{"compound": "orthorhombic SnAl₂MgBa", "space_group": "No. 44", "method": "r²SCAN", "electric field gradient (EFG) Vzz at barium nuclei [×10²¹ V/m²]": 5.35, "EFG asymmetry (Ba)": 0.10, "absolute value of eQV_zz/h at the barium nucleus [MHz]": 30.5, "highest nuclear quadrupole resonance frequency of barium [MHz]": 15.3, "electric field gradient (EFG) Vzz at magnesium nuclei [×10²¹ V/m²]": -0.92, "EFG asymmetry (Mg)": 0.55}
{"compound": "monoclinic Ge₂V₂O₇", "space_group": "No. 15", "method": "r²SCAN+U", "electric field gradient (EFG) Vzz at germanium nuclei [×10²¹ V/m²]": -3.93, "EFG asymmetry (Ge)": 0.21, "absolute value of eQV_zz/h at the germanium nucleus [MHz]": 18.6, "highest nuclear quadrupole resonance frequency of germanium [MHz]": 3.09, "electric field gradient (EFG) Vzz at vanadium nuclei [×10²¹ V/m²]": 9.33, "EFG asymmetry (V)": 0.84}